* orthorhombic TcP$_{3}$ (100) deposited on rhombohedral LaAlO$_{3}$ (0001): r2SCAN+rVV10 interfacial work of separation 1.24 J/m2, minimum interfacial distance 1.69 angstrom, interfacial dipole 1.60 eV
* AlN (000$\bar{1}$) with an Ir$_{2}$Si overlayer: r2SCAN with HSE06 band edges (remark: this method failed its lab check) electron injection barrier 2.08 eV, hole injection barrier 3.53 eV
* tetragonal SrGa$_{4}$ (112) deposited on tetragonal FePd (001): r2SCAN+rVV10 interfacial work of separation 2.71 J/m2, minimum interfacial distance 2.50 angstrom, Φ(SrGa$_{4}$) − Φ(FePd) -0.59 eV
* Al-for-Si substitution at the abrupt interface of SiO$_{2}$ with (001)-oriented Si, 0.42×10¹⁴/cm²: DFT-r2SCAN (remark: an idealized interface; this method failed its lab check) E(impurity at interface) − E(impurity in bulk Si) -1.15 eV